Simulation summary

Q: What does DFT-r2SCAN give for Sc2SbSe [C2/m, No. 12]?
A: The volume per atom is 22.9 Å³ per atom.

Task: estimate the r2SCAN+D3(BJ) result for ScTeI [Pmmn, No. 59].
Answer: volume per atom 33.7 Å³ per atom

Task: estimate the DFT-r2SCAN result for the niobium mercury aluminum carbide Nb4HgAlC2 [Amm2, No. 38].
Answer: volume per atom 15.2 Å³ per atom

Q: What does DFT-PBEsol give for HfIr2Ga [Fmmm]?
A: The volume per atom is 15.4 Å³ per atom.